Calculated properties

Compound  Symmetry  System  Functional  Result
tetragonal Zr$_{2}$PdAu$_{3}$  No. 99  neutral Zr on the Au site (next to 5 Au and 5 Zr), 24-atom cell, chemical potentials of the pure elements  DFT (PBEsol)  E$_{f}$ 2.1 eV
tetragonal ordered Mg$_{0.8}$Zn$_{0.2}$Y  No. 123  (101) facet, 10.8 Å thick layer  r2SCAN+SOC  theoretical bandgap energy 0.0 eV
tetragonal MnPt$_{4}$Ni$_{4}$  No. 139  -  HSE06 hybrid DFT  theoretical bandgap energy 0.0 eV
Y2PdGa2  C2/m  -  PET-OMat-S (machine-learned potential)  formation energy per atom -0.8 eV/atom